| crystal | symmetry | theory | net magnetization [Bohr magnetons per atom] |
|---|---|---|---|
| K2MgPu3O12 | P-1 | r²SCAN+U | 0.11 |
| Ba4 Np1 O12 Ta3 | Im-3m, cubic | r²SCAN+U | 0.00 |
| Co4 O13 Sr6 | C2/m, monoclinic | r²SCAN+U | 0.00 |
| Fe2 Ga1 In1 Ir2 Ti2 | P-4m2, tetragonal | DFT (r2SCAN) | 0.00 |
| Ag2 Ba6 Cu1 | P21/c, monoclinic | DFT (r2SCAN) | 0.07 |
| RbUReO6 | Imm2 | r²SCAN+U | 0.00 |
| Fe6 Ge1 Mn1 | P-6m2, hexagonal | DFT (r2SCAN) | 1.29 |
| Co2 Hf1 Y1 Zn1 | Imm2, orthorhombic | DFT (r2SCAN) | 0.00 |
| YMg14Ti | Pm | DFT (r2SCAN) | 0.00 |
| Cl6 Hf1 Pu1 | C2/m, monoclinic | r²SCAN+rVV10 | 0.75 |
| AcAlOsO6 | P312 | DFT (r2SCAN) | 0.00 |
| Ni1 Rh1 Se6 | P-1, triclinic | DFT (r2SCAN) | 0.00 |